Task: estimate the rev-vdW-DF2 result for BiAs in R3m.
Answer: magnetic moment 0.0 μB per atom

Task: estimate the r2SCAN result for Bi16TiSn15O56 in P-1.
Answer: magnetic moment 0.0 μB per atom

Q: What does LDA give for Zr4SiC3 in P63/mmc?
A: The magnetic moment is 0.0 μB per atom.

Q: What does r2SCAN+rVV10 give for Mg4Rh3Ag in R-3m?
A: The magnetic moment is 0.0 μB per atom.

Q: What does r2SCAN+U give for Sr15Cu8ZnIr8O48 in P1?
A: The magnetic moment is 0.0 μB per atom.

Q: What does r2SCAN give for Pd5PbP in P4/mmm?
A: The magnetic moment is 0.0 μB per atom.

Q: What does r2SCAN give for Ba4PdSn11O16 in Pm?
A: The magnetic moment is 0.0 μB per atom.

Q: What does r2SCAN give for Cr3IrN in Pm-3m?
A: The magnetic moment is 0.3 μB per atom.